First-principles data

Within DFT-r2SCAN, a (110)-oriented slab of titanium(II) hydride (about 8 Å thick, with Lu for the outermost Ti) is found to have an electronic density of states near the Fermi level (within about 0.2 eV) of 0.384 states/eV per atom. Within DFT-PBEsol, the NiCo (110) surface (P4/mmm, No. 123) (5.2 Å film) is found to have an electronic density of states near the Fermi level (within about 0.2 eV) of 1.562 states/eV per atom, a spin polarization P close to the Fermi level of -77.91 % and a maximum local spin moment of 1.931 Bohr magnetons. Within DFT-PBE, the Al₄Sr (100) surface (I4/mmm, No. 139) (6.6 Å film) is found to have an electronic density of states near the Fermi level (within about 0.2 eV) of 0.508 states/eV per atom. Within DFT-PBEsol, the NiFeB₂ (010) surface (P2₁/m, No. 11) (4.5 Å film) (remark: doubtful) is found to have an electronic density of states near the Fermi level (within about 0.2 eV) of 0.662 states/eV per atom. Within DFT-PBEsol, the Ni₂Al₃ (10-11) surface (R-3m, No. 166) (9.5 Å film) is found to have an electronic density of states near the Fermi level (within about 0.2 eV) of 0.581 states/eV per atom. Within DFT-PBE, the Ru₂VTa (110) surface (P4/mmm, No. 123) (6.2 Å film) is found to have an electronic density of states near the Fermi level (within about 0.2 eV) of 1.017 states/eV per atom. Within DFT-r2SCAN, a (010)-oriented slab of Ni₄GeSi (about 10 Å thick (on the ordered crystal's own axes)) is found to have an electronic density of states near the Fermi level (within about 0.2 eV) of 0.576 states/eV per atom. The (100) surface of NbW (Cmmm) (6.4 Å film) was studied in WC, where its electronic density of states near the Fermi level (within about 0.2 eV) equals 1.824 states/eV per atom. W₃V (Cmmm, No. 65) was studied in DFT-PBEsol, where its electronic density of states near the Fermi level (within about 0.2 eV) equals 0.480 states/eV per atom and its ⟨v_F⟩ equals 6.226 10⁵ m/s. the Ge₃C (10-10) surface (P6₃mc, No. 186) (15.6 Å film) was studied in DFT-PBEsol, where its electronic density of states near the Fermi level (within about 0.2 eV) equals 0.186 states/eV per atom. the CuAl2-type FeZr₂ (101) surface (10.4 Å film) was studied in DFT-r2SCAN, where its electronic density of states near the Fermi level (within about 0.2 eV) equals 1.092 states/eV per atom. A 2D sheet of titanium disulphide (P-3m1, No. 164) (3 layers) was studied in WC (remark: doubtful), where its electronic density of states near the Fermi level (within about 0.2 eV) equals 0.160 states/eV per atom.